Simulation summary

* (100) orthorhombic InGaPSb surface (Pmm2), d_slab = 18.9 Å: r²SCAN+rVV10 ionization potential 4.6 eV
* (010) monoclinic InGa2As2Sb surface (Cm), d_slab = 6.3 Å: r²SCAN+D4 ionization potential 5.1 eV
* AgCuAl2Se4 (I-42m), (100) surface, 8.4 Å film: HSE ionization potential 6.2 eV
* Pb2CdSTe2 (P-3m1), (11-20) surface, 10.8 Å film: GGA-PBEsol ionization potential 4.7 eV
* AgVF6 (C2/m), (100) surface, 11.8 Å film: MS1 ionization potential 7.4 eV
* KRhSe2 (P-3m1), (11-20) surface, 9.6 Å film: r²SCAN ionization potential 3.7 eV
* Zn6S5Te (C2), (100) surface, 5.8 Å film: r²SCAN ionization potential 5.8 eV
* (110) monoclinic Sc4GeO8 surface (C2/m), d_slab = 8.9 Å: r²SCAN+D3(BJ) ionization potential 5.7 eV
* (010) monoclinic Ga5PAs3Sb surface (Cm), d_slab = 8.1 Å: LDA ionization potential 5.0 eV
* (100) tetragonal NaBeP surface (P4/nmm), d_slab = 5.6 Å: WC ionization potential 3.8 eV
* WMoS2Se2 (Pmc21), sheet, 1 layer: r²SCAN+D3(BJ) ionization potential 5.7 eV
* (10-10) trigonal GaSiO3 surface (P-31m), d_slab = 8.1 Å: MS-B86bl ionization potential 7.4 eV
* Pb3Sn2S3Se2 (I4mm), (110) surface, 11.8 Å film: LDA ionization potential 4.7 eV
* (11-20) rhombohedral CaHfN2 surface (R-3m), d_slab = 11.4 Å: HSE ionization potential 3.5 eV
* (110) tetragonal CsKPdH2 surface (I4mm), d_slab = 6.0 Å: r²SCAN ionization potential 2.8 eV
* (11-20) rhombohedral Mg2Zn3S4Te surface (R3m), d_slab = 3.9 Å: N12 ionization potential 5.7 eV
* (11-20) trigonal NaLiZnTe2 surface (P3m1), d_slab = 11.0 Å: MS-B86bl ionization potential 4.9 eV
* (11-20) trigonal HgGeS surface (P3m1), d_slab = 7.1 Å: GGA-PBEsol ionization potential 5.1 eV
* (100) tetragonal Sr4SbTe2Cl surface (I4/mmm), d_slab = 6.5 Å: HSE ionization potential 4.3 eV
* (001) orthorhombic KLiCu2Cl4 surface (I222), d_slab = 4.0 Å: HSE ionization potential 6.5 eV
* alpha-ZrI2, atomically thin sheet, 2-layer slab: rVV10 ionization potential 4.2 eV
* CaMgF4, (001) slab, roughly 8 angstroms thick, using the ordered phase's crystallographic axes: mBEEF ionization potential 8.1 eV
* (11-20) trigonal CsCaInBr6 surface (P312), d_slab = 14.4 Å: r²SCAN ionization potential 6.9 eV
* CsO4Br (I41/amd), (001) surface, 11.1 Å film: r²SCAN+D3(BJ) ionization potential 7.7 eV